1. Cu₂BeSiS₄ [I4̄2m]: DFT-PBEsol (remark: without LO-TO splitting) highest optical phonon frequency at Γ 570 cm^-1
2. Ca4N2ClI [P-6m2], -2% uniaxial strain along [11-20]: DFT-HSE06 calculated band gap 3.32 eV
3. SrCsCO₃F [P6̄m2]: DFT-PBEsol elastic tensor component C33 85.84 GPa, elastic tensor component C44 15.65 GPa, Hill-averaged Poisson ratio 0.305, longitudinal wave velocity of the polycrystalline aggregate 4.284 km s⁻¹, isotropic aggregate VS 2.269 km s⁻¹, Debye temperature ΘD from the average sound velocity 292.2 K
4. SnAu₅ [P1̄]: PET-OMAD-S (machine-learned potential) ω_max(Γ) of the simulation cell 134.9 cm^-1